Computed values

Y$_{6}$AuBr$_{10}$ (P-1, no. 2); r²SCAN+rVV10; electric field gradient V$_{zz}$ at Au: -3.87 ×10²¹ V/m²; η$_{Q}$(Au): 0.27; modulus of the gold nuclear quadrupole coupling e²Qq/h: 51.2 MHz; highest nuclear quadrupole resonance frequency of gold: 25.9 MHz
Ca2AuGe (P21/m); r2SCAN; electric field gradient V$_{zz}$ at Au: 39.2 ×10²¹ V/m²; η$_{Q}$(Au): 0.83; modulus of the gold nuclear quadrupole coupling e²Qq/h: 518 MHz; highest nuclear quadrupole resonance frequency of gold: 287 MHz
CaYAg (I4mm, no. 107); r2SCAN; electric field gradient V$_{zz}$ at Ca: -1.48 ×10²¹ V/m²; η$_{Q}$(Ca): 0.06; electric field gradient V$_{zz}$ at Y: 0.97 ×10²¹ V/m²; η$_{Q}$(Y): 0.56
Mg$_{2}$Hf$_{3}$Pt$_{3}$ (P6$_{3}$/mcm, no. 193); r2SCAN; electric field gradient V$_{zz}$ at Hf: -10.6 ×10²¹ V/m²; modulus of the hafnium nuclear quadrupole coupling e²Qq/h: 866 MHz; highest nuclear quadrupole resonance frequency of hafnium: 168 MHz; electric field gradient V$_{zz}$ at Pt: 12.4 ×10²¹ V/m²
Pt2MnIn (I4/mmm); r2SCAN; electric field gradient V$_{zz}$ at Pt: 7.05 ×10²¹ V/m²; η$_{Q}$(Pt): 0.00
HfAuGa$_{2}$ (P4/mmm, no. 123); r2SCAN; electric field gradient V$_{zz}$ at Hf: 2.84 ×10²¹ V/m²; modulus of the hafnium nuclear quadrupole coupling e²Qq/h: 232 MHz; highest nuclear quadrupole resonance frequency of hafnium: 49.6 MHz; electric field gradient V$_{zz}$ at Au: 18.4 ×10²¹ V/m²; η$_{Q}$(Au): 0.00
Sr6Pd3Pt (P21/m); r2SCAN; electric field gradient V$_{zz}$ at Pt: -16.4 ×10²¹ V/m²; η$_{Q}$(Pt): 0.33
Sc$_{2}$PtGe (P2$_{1}$/m, no. 11); r2SCAN; electric field gradient V$_{zz}$ at Pt: 34.2 ×10²¹ V/m²; η$_{Q}$(Pt): 0.03
Pd3PtAl4 (R3); r2SCAN; electric field gradient V$_{zz}$ at Pt: -0.67 ×10²¹ V/m²; η$_{Q}$(Pt): 0.00
PdAgAu (C2/m, no. 12); r2SCAN; electric field gradient V$_{zz}$ at Au: 5.32 ×10²¹ V/m²; η$_{Q}$(Au): 0.24; modulus of the gold nuclear quadrupole coupling e²Qq/h: 70.4 MHz; highest nuclear quadrupole resonance frequency of gold: 35.5 MHz
Lu$_{2}$Ir$_{2}$O$_{7}$ (Fd-3m, no. 227); r2SCAN; electric field gradient V$_{zz}$ at Ir: -9.46 ×10²¹ V/m²; η$_{Q}$(Ir): 0.00
Hf$_{3}$Mn$_{2}$Au (P4/mmm, no. 123); r2SCAN; electric field gradient V$_{zz}$ at Au: -18.0 ×10²¹ V/m²; η$_{Q}$(Au): 0.00
Rb$_{3}$CaCe$_{3}$S$_{8}$ (R-3m, no. 166); r²SCAN+rVV10; electric field gradient V$_{zz}$ at Rb: -5.10 ×10²¹ V/m²; η$_{Q}$(Rb): 0.69; modulus of the rubidium nuclear quadrupole coupling e²Qq/h: 16.5 MHz; highest nuclear quadrupole resonance frequency of rubidium: 8.86 MHz; electric field gradient V$_{zz}$ at Ca: 1.31 ×10²¹ V/m²; η$_{Q}$(Ca): 0.00
Y$_{3}$Mg$_{3}$Pt$_{2}$Ag (P-62m, no. 189); r2SCAN; electric field gradient V$_{zz}$ at Pt: 21.0 ×10²¹ V/m²; η$_{Q}$(Pt): 0.00
YPtZn$_{2}$ (Cmcm, no. 63); r2SCAN; electric field gradient V$_{zz}$ at Pt: 20.1 ×10²¹ V/m²; η$_{Q}$(Pt): 0.43
LaIr2Ge2 (I4/mmm); r2SCAN; electric field gradient V$_{zz}$ at Ir: -6.70 ×10²¹ V/m²; η$_{Q}$(Ir): 0.00
Sc2IrO6 (P42/mnm); r2SCAN; electric field gradient V$_{zz}$ at Ir: -1.82 ×10²¹ V/m²; η$_{Q}$(Ir): 0.11
HfPt$_{2}$Zn$_{3}$ (P6/mmm, no. 191); r2SCAN; electric field gradient V$_{zz}$ at Pt: 10.6 ×10²¹ V/m²; η$_{Q}$(Pt): 0.00
Li$_{2}$CaHgCl$_{6}$ (R3, no. 146); r2SCAN; electric field gradient V$_{zz}$ at Hg: 6.43 ×10²¹ V/m²; η$_{Q}$(Hg): 0.00
CaCoIr (Imma, no. 74); r2SCAN; electric field gradient V$_{zz}$ at Ir: -22.6 ×10²¹ V/m²; η$_{Q}$(Ir): 0.20; modulus of the iridium nuclear quadrupole coupling e²Qq/h: 445 MHz; highest nuclear quadrupole resonance frequency of iridium: 224 MHz
ScIr$_{3}$B (Pm-3m, no. 221); r2SCAN; electric field gradient V$_{zz}$ at Ir: -10.9 ×10²¹ V/m²; η$_{Q}$(Ir): 0.00; modulus of the iridium nuclear quadrupole coupling e²Qq/h: 215 MHz; highest nuclear quadrupole resonance frequency of iridium: 107 MHz
LaSc (Cmcm); r2SCAN; electric field gradient V$_{zz}$ at La: 11.7 ×10²¹ V/m²; η$_{Q}$(La): 0.60; modulus of the lanthanum nuclear quadrupole coupling e²Qq/h: 58.4 MHz; highest nuclear quadrupole resonance frequency of lanthanum: 12.1 MHz; electric field gradient V$_{zz}$ at Sc: 0.74 ×10²¹ V/m²; η$_{Q}$(Sc): 0.78
AuZn$_{8}$ (I4/mmm, no. 139); r2SCAN; electric field gradient V$_{zz}$ at Au: 1.73 ×10²¹ V/m²; η$_{Q}$(Au): 0.00; modulus of the gold nuclear quadrupole coupling e²Qq/h: 22.8 MHz; highest nuclear quadrupole resonance frequency of gold: 11.4 MHz
TaNbPt (Fmm2, no. 42); r2SCAN; electric field gradient V$_{zz}$ at Pt: -6.67 ×10²¹ V/m²; η$_{Q}$(Pt): 0.47